DFT results

## orthorhombic Sn₁₁RuO₂₄ (Pmmm)
DFT-r2SCAN results
bulk modulus: 211 GPa

## tetragonal NdZrSb (I4/mmm)
DFT-PBEsol results
bulk modulus: 85 GPa

## tetragonal Sr₂Nb₅O₉ (P4/mmm)
r2SCAN+rVV10 results
bulk modulus: 203 GPa

## monoclinic PdSeO₄ (C2/c)
r2SCAN+rVV10 results
bulk modulus: 29 GPa

## monoclinic HfTa₁₁Si₂₄ (C2)
DFT-r2SCAN results
bulk modulus: 191 GPa

## monoclinic Tl₂(SeO₃)₃ (P2₁/c)
DFT-r2SCAN results
bulk modulus: 17 GPa

## tetragonal Ag₂InAlSe₄ (I4̄)
r2SCAN+rVV10 results
bulk modulus: 57 GPa

## tetragonal Pd₅GaP (P4/mmm)
DFT-r2SCAN results
bulk modulus: 181 GPa

## tetragonal Nb₇Re (I4/mmm)
DFT-r2SCAN results
bulk modulus: 195 GPa

## trigonal BaTiV₂O₈ (P3̄m1)
DFT-r2SCAN results
bulk modulus: 77 GPa

## ErCuSi (P63/mmc)
DFT-r2SCAN results
bulk modulus: 105 GPa

## MgMoN2 (P63/mmc)
r2SCAN+rVV10 results
bulk modulus: 269 GPa